Computed values

Co2ScB4 [Immm] / DFT-r2SCAN / electrons per atom (filled shells, Sc 3d): 2.0 / band centre from the Fermi level (filled shells, Sc 3d): -3.59 eV / electrons per atom (filled shells, Co 3d): 7.7 / band centre from the Fermi level (filled shells, Co 3d): -2.38 eV / electrons per atom (filled shells, B 2p): 2.6 / band centre from the Fermi level (filled shells, B 2p): -4.68 eV
GaV2Nb [P4/mmm] / DFT-r2SCAN / electrons per atom (filled shells, Ga 4p): 2.5 / band centre from the Fermi level (filled shells, Ga 4p): -2.96 eV
NpBr3Cl [Pmma] / r²SCAN+rVV10 / electrons per atom (filled shells, Np 6d): 2.1 / electrons per atom (filled shells, Np 5f): 3.9 / band centre from the valence band top (filled shells, Np 5f): -0.71 eV / electrons per atom (filled shells, Br 4p): 5.2 / band centre from the valence band top (filled shells, Br 4p): -1.89 eV / electrons per atom (filled shells, Cl 3p): 5.2
SmAg2Ge2 [I4/mmm] / DFT-r2SCAN / electrons per atom (filled shells, Ge 4p): 3.2 / band centre from the Fermi level (filled shells, Ge 4p): -3.37 eV
Ti2Mn2RbO7 [Imm2] / r²SCAN+U / electrons per atom (filled shells, Rb 4p): 6.0 / band centre from the Fermi level (filled shells, Rb 4p): -10.72 eV / electrons per atom (filled shells, Mn 3d): 5.0 / band centre from the Fermi level (filled shells, Mn 3d): -4.33 eV / electrons per atom (filled shells, Ti 3d): 2.0 / band centre from the Fermi level (filled shells, Ti 3d): -5.05 eV
AgRuLa3 [Pnma] / DFT-r2SCAN / electrons per atom (filled shells, La 5d): 2.1 / band centre from the Fermi level (filled shells, La 5d): -1.76 eV / electrons per atom (filled shells, La 4f): 0.2 / band centre from the Fermi level (filled shells, La 4f): -1.87 eV / electrons per atom (filled shells, Ru 4d): 7.3 / band centre from the Fermi level (filled shells, Ru 4d): -2.34 eV
In2Pd3Y [P-3m1] / DFT-r2SCAN / electrons per atom (filled shells, In 5p): 2.2 / band centre from the Fermi level (filled shells, In 5p): -3.16 eV
Cs2H2SiP4O14 [P-1] / DFT-r2SCAN / electrons per atom (filled shells, P 3p): 1.1 / band centre from the valence band top (filled shells, P 3p): -5.70 eV / electrons per atom (filled shells, O 2p): 5.0 / band centre from the valence band top (filled shells, O 2p): -3.11 eV
Cs4InBr7 [C2] / r²SCAN+rVV10 / electrons per atom (filled shells, Cs 5p): 6.0 / band centre from the valence band top (filled shells, Cs 5p): -7.02 eV / electrons per atom (filled shells, In 5s): 0.9 / band centre from the valence band top (filled shells, In 5s): -6.21 eV / electrons per atom (filled shells, In 5p): 1.5 / electrons per atom (filled shells, Br 4p): 5.6
GaZnCuNb [Pmmm] / DFT-r2SCAN / electrons per atom (filled shells, Ga 4s): 1.2 / band centre from the Fermi level (filled shells, Ga 4s): -6.84 eV / electrons per atom (filled shells, Ga 4p): 2.6 / band centre from the Fermi level (filled shells, Ga 4p): -3.33 eV
C4H8F4O2Te [C2/c] / r²SCAN+rVV10 / electrons per atom (filled shells, Te 5s): 1.6 / band centre from the valence band top (filled shells, Te 5s): -8.99 eV / electrons per atom (filled shells, Te 5p): 1.5 / band centre from the valence band top (filled shells, Te 5p): -5.95 eV / electrons per atom (filled shells, F 2p): 5.6 / band centre from the valence band top (filled shells, F 2p): -4.47 eV
Pt2V4CN [P-3m1] / DFT-r2SCAN / electrons per atom (filled shells, N 2p): 4.1 / band centre from the Fermi level (filled shells, N 2p): -6.81 eV
GaPtMn [P-6m2] / DFT-r2SCAN / electrons per atom (filled shells, Mn 3d): 5.5 / band centre from the Fermi level (filled shells, Mn 3d): -3.26 eV / electrons per atom (filled shells, Pt 5d): 9.0 / band centre from the Fermi level (filled shells, Pt 5d): -3.92 eV / electrons per atom (filled shells, Ga 4s): 1.3 / band centre from the Fermi level (filled shells, Ga 4s): -7.23 eV
Al6Ir5 [Immm] / DFT-r2SCAN / electrons per atom (filled shells, Ir 5d): 8.2 / band centre from the Fermi level (filled shells, Ir 5d): -3.56 eV / electrons per atom (filled shells, Al 3p): 2.1 / band centre from the Fermi level (filled shells, Al 3p): -4.80 eV
Na5PS4F2 [Amm2] / DFT-r2SCAN / electrons per atom (filled shells, P 3p): 1.7 / band centre from the valence band top (filled shells, P 3p): -4.65 eV / electrons per atom (filled shells, S 3p): 4.8 / band centre from the valence band top (filled shells, S 3p): -1.88 eV / electrons per atom (filled shells, F 2p): 5.8 / band centre from the valence band top (filled shells, F 2p): -3.96 eV
C6H18SSi2 [C2/c] / r²SCAN+rVV10 / electrons per atom (filled shells, Si 3p): 2.0 / electrons per atom (filled shells, C 2p): 3.7 / band centre from the valence band top (filled shells, C 2p): -3.75 eV / electrons per atom (filled shells, H 1s): 0.7 / band centre from the valence band top (filled shells, H 1s): -5.49 eV / electrons per atom (filled shells, S 3p): 4.7